Compound & Space group & System & Functional & Remark & Result \\
\hline
the reaction 3 Al(CH3CH(CH2)CH3)3(g) + Ni(CO)4(g) → NiAl3(s) + 9 CH3C(CH2)CH3(g) + 4 CO(g) + 9/2 H2(g) & - & - & r2SCAN+rVV10//rev-vdW-DF2 & this method missed its lab check, putting depositions too far uphill & electronic reaction energy 8.35 eV; reaction free energy with each gas at 1 bar (200 °C) -2.41 eV; reaction free energy with each gas at 1 bar (300 °C) -4.34 eV; reaction free energy with each gas at 1 bar (400 °C) -6.27 eV \\
diamond-cubic Ge & Fd-3m, no. 227 & substitutional silver dopant, most stable configuration of each charge state & hybrid DFT (HSE06) & the spin is unsure & lowest principal value of the elastic dipole (positive if it expands the crystal) (charge -1, Fermi level at the valence band top) -5.1 eV; middle principal value of the elastic dipole (positive if it expands the crystal) (charge -1, Fermi level at the valence band top) 6.4 eV; highest principal value of the elastic dipole (positive if it expands the crystal) (charge -1, Fermi level at the valence band top) 6.4 eV \\
beta-Ga2O3 & - & defect pair of a germanium-for-gallium substitution and a zinc-for-gallium substitution, most stable configuration of each charge state & DFT (r2SCAN) & not checked against measurements & transition level above valence band (+1/0) 0.09 eV; pressure coefficient of the transition level's height above the valence band (+1/0) -4 meV/GPa; pressure coefficient of the transition level's depth below the conduction band (+1/0) 49 meV/GPa \\
fluorinated α-Al2O3(0001), with 10.2 F per nm² & - & reaction Al(NMe2)2* + F* + Ga(NMe2)3(g) → Al(NMe2)3* + GaF(NMe2)2(g) at a top Al atom (originally bonded to 3 F and 3 O), in a rebuilt form of the surface, 1.37 nm² cell & HSE06-D3(BJ)//r2SCAN+rVV10 & not checked against measurements; a state may be metastable; the surface has many rebuilt forms, and lower ones may exist & reaction energy of the ligand's uptake 0.87 eV \\
O vacancy with 2 neighboring O replaced by 2 N, near the a-SiO2/a-InGaZnO4 interface & - & z = 1.3 Å into amorphous InGaZnO4, with z = 0 at interface 1 & hybrid DFT (HSE06) & one site in one model; shallow levels aren't counted; the defect moves or rebonds away from this site; includes a wider rearrangement of the stack; a more oxidized form may be more stable & stable charge with the Fermi level at the VBM of amorphous InGaZnO4 6 e \\
fluorinated monoclinic HfO2(-111) with a surface F density of 18.3 × 10¹⁴ cm⁻² & - & N atom (bonded to 2 C and Sn; one of 2 alike) of intact adsorbed Sn(NMe2)4, 0.76 nm⁻² coverage & r2SCAN ΔSCF on r2SCAN+rVV10 geometries & not checked against measurements; the surface is metastable, as it has a lower form; a bond of the surface opens & core-level N 1s binding-energy shift (relative to N bonded to 2 C and Sn in gaseous Sn(NMe2)4) 2.25 eV; initial-state part of the N 1s shift (relative to N bonded to 2 C and Sn in gaseous Sn(NMe2)4) 3.05 eV; final-state (screening) part of the N 1s shift (relative to N bonded to 2 C and Sn in gaseous Sn(NMe2)4) -0.80 eV \\
amorphous HfO2 on monolayer WSe2 & - & Hf atom (bonded to 6 O at 1.99 to 2.21 Å and 1 Cl at 2.64 Å; bonded to the added Cl; 2.3 Å into the amorphous HfO2 from the interface) at an O dangling bond (backed by two Hf) with Cl in place of the O (charge 0; 0.9 Å into the amorphous HfO2 from the interface) in a stack & r2SCAN ΔSCF on HSE06+D3(BJ) geometries & atoms' shifts narrowly missed their lab check; one small model of the interface; the frozen core made Hf's shifts 21% too large in test molecules & core-level Hf 4f binding-energy shift (relative to the mean line inside the amorphous HfO2 without the defect) -0.09 eV \\
the gas-phase dissociative ionization e⁻ + HfCl4(CO) → HfCl4⁺ + CO + 2 e⁻ & - & - & CCSD(T)//ωB97X-D3(BJ) & not checked against measurements & thermochemical threshold energy at 0 K 11.73 eV \\
inward diffusion of O at the Si-terminated NbSi2(10-12) surface & - & the most weakly bound atom of an adsorbed layer of 9.8 O atoms/nm² (10 per cell), with the others left on the surface, from its most stable site up to 2.15 Å deep to that 2.15 to 4.3 Å deep & RPBE on rescaled rev-vdW-DF2 geometries & not checked against measurements; the layer reconstructs the surface, and other reconstructions may be lower; metastable, as a structure with another adatom moved lies lower; not the effective barrier, as the route passes a lower minimum that would trap the atom & energy of the saddle point relative to the starting site (without zero-point energy) 3.14 eV \\
all-amorphous Al2O3-on-InGa3Zn2O8 stack & - & Al atom (bonded to 5 O at 1.79 to 2.02 Å; bonded to the added O; 2.6 Å into the amorphous Al2O3 from the interface) at interstitial O (charge +1; spin moment 1 μB; 2.2 Å into the amorphous Al2O3 from the interface) in a stack & hybrid DFT (HSE06) & one small model of the interface; includes a wider rearrangement of the stack & intrinsic-atomic-orbital (IAO) charge of Al (ground state) 1.30 e \\
amorphous InZnO_x (In/Zn = 2/1) & - & O atom (bonded to 3 In and 1 Zn; 3.89 Å from the defect) at interstitial H (charge -1; as H on metal; nearest metals In at 1.8 Å, In at 1.9 Å, Zn at 2.9 Å, In at 3.0 Å and In at 3.2 Å) & DFT (r2SCAN) & such values missed their lab check; a learned potential made the glass; usually not the lowest form at this charge & quadrupole coupling C_Q of ¹⁷O 3.40 MHz; field-gradient asymmetry η 0.30 \\
water-induced Si–O bond rupture in a low-κ organosilicate modeled as a Si(CH3)2(OH)-OH cluster in aqueous solution & - & extra explicit H2O: 3, medium: pure water, mechanism: associative & DLPNO-CCSD(T)/CBS//B3LYP-D4 plus ωB97M-V/SMD solvation & this method missed its lab check; the change with temperature is unreliable & log10 of the Eyring rate per bond in s⁻¹ (80 °C, in pure water) -10.4; log10 of the Eyring rate per bond in s⁻¹ (160 °C, in pure water) -7.9 \\
diamond cubic Si & Fd-3m, no. 227 & bismuth–vacancy pair, defect charge +1, total spin 1, approximate point group Cs & DD-PBE0 on HSE06 geometries & the ground state is unsure & net spin on all the Bi atoms 0.05 electrons; net spin on all the Si atoms 1.95 electrons \\
MoOF4 adsorbed on Mo(110) precovered with 10.7 Si per nm² & - & 1.12 nm² cell & RPBE//rev-vdW-DF2 & the same calculation in rev-vdW-DF2 missed its lab check on clean surfaces & adsorption energy (negative if bound) -0.23 eV \\
bare θ-TaN(0001), ending in Ta & - & reacted EtOH (split into C2H5O (on Ta) and H (on Ta)), 1.12 nm⁻² coverage & r2SCAN on r2SCAN+rVV10 geometries & the surface is metastable, as it has a lower form; other products may be lower & work function with the adsorbate 4.20 eV \\
amorphous InGaZnO_x (In/Ga/Zn molar ratio 1/1/2) & - & Zn atom (with a share of the trapped electrons; neighbours O at 1.99, 2.02 and 2.13 Å; nearest metal Zn at 2.50 Å; 1.62 Å from the defect) at an O vacancy (charge 0; the missing O was bonded to 1 In and 2 Zn; nearest metals Zn at 1.6 Å, Zn at 1.6 Å, In at 2.1 Å, Zn at 2.8 Å and In at 3.0 Å) & DFT (r2SCAN) & such values missed their lab check; a learned potential made the glass & quadrupole coupling C_Q of ⁶⁷Zn 13.9 MHz; field-gradient asymmetry η 0.71 \\
the gas-phase protolysis HfCl4 + CH3CH(CH3)OH → Hf(CH3CH(CH3)O)Cl3 + HCl & - & - & ωB97M-V//ωB97X-D3(BJ) & - & Eckart tunneling factor at the highest transition state (100 °C) 1; Eckart tunneling factor at the highest transition state (200 °C) 1; Eckart tunneling factor at the highest transition state (300 °C) 1; Eckart tunneling factor at the highest transition state (400 °C) 1 \\
Ru2Al3 & I4/mmm & Hf migration by the vacancy mechanism, starting from Hf on Ru's site and a vacancy of Ru, whose lowest pair has Hf moved to Al's site & RPBE on r2SCAN geometries & the same calculation in r2SCAN missed its lab check; an upper bound & activation energy of diffusion at a fixed vacancy concentration 2.64 eV \\
OH-terminated α-cristobalite SiO2(101) bearing 4.9 single Si–OH groups per square nanometer & - & Si atom (in C10H28GeO2SbSi2; bonded to 3 C and Sb; one of 2 alike) of the adsorbed product of the step O-Ge(OEt)3* + Sb(SiMe3)3 → O-Ge(OEt)2(Sb(SiMe3)2)* + SiMe3(OEt) (earlier: Ge(OEt)4 binds at O-H and loses OEt as EtOH), 0.61 nm⁻² coverage & r2SCAN on r2SCAN+rVV10 geometries & the product may have lower forms & Bader charge of Si (ground state) 2.29 e; range of the initial-state Si 2p3/2 shifts over the like atoms (highest less lowest) 0.09 eV \\
Mg-doped rocksalt ZnS with 41.7% of the cation sites substituted & - & fully relaxed Zn28Mg20S48 supercell, one special quasi-random structure & r2SCAN+rVV10 & not checked against measurements & lattice constant a 5.108 Å \\
diffusion of the Co self-interstitial along the coincidence interface of B20 CoSi(001) with Ta-terminated WC-type TaN(0001) & - & matched at 8:21 surface cells, rotated by 0°, TaN strained by -0.5% and -1.5% & RPBE & the same calculation in r2SCAN missed its lab check; an idealized interface; the defect's lowest form includes an antisite, and might come apart; not relaxed in its magnetic state; the interface was relaxed in a higher electronic state & migration barrier (along [100]) 1.91 eV; migration barrier (along [010]) 1.91 eV; migration barrier in the easiest direction minus the bulk's 0.69 eV; migration barrier in the easiest direction minus the bulk's, plus the segregation energy -2.28 eV \\
amorphous In-Ga oxide (In:Ga = 1:1) & - & In atom (bonded to 5 O at 2.07 to 2.22 Å), defect-free, quenched sample 5 & DFT (r2SCAN) & such values missed their lab check, which had only other elements; a learned potential made the glass & quadrupole coupling C_Q of ¹¹⁵In 184 MHz; field-gradient asymmetry η 0.23 \\
the reaction Co(tmeda)Cl2* → CoCl2* + tmeda* on Co/Si-terminated CoSi(100) precovered with 14.1 Si per nm² & - & 1.56 nm² cell, tmeda: tetramethylethylenediamine & RPBE//rev-vdW-DF2 & the surface itself rearranges; an adsorbed state may be short-lived; a lower path, on which other bonds change too, may exist; only an estimate, as no saddle converged; further bonds break past the saddle & activation barrier from the adsorbed reactant 0.33 eV \\
As substituting for Si at the coincidence interface of tetragonal MoSi2(110) with N-terminated TiN(111) & - & one solute per 0.71 nm² of interface, lattice-matched at 4:9 surface cells with a 0.1° twist, mismatch strain of 0.9% and 0.6% taken up by TiN & RPBE & the same calculation in r2SCAN missed its lab check; an idealized interface, with no sites tried inside the TiN; the fracture surfaces are metastable & Rice-Wang change in the work of separation per solute atom (negative if embrittling) (solute on the MoSi2 fracture surface) -1.10 eV \\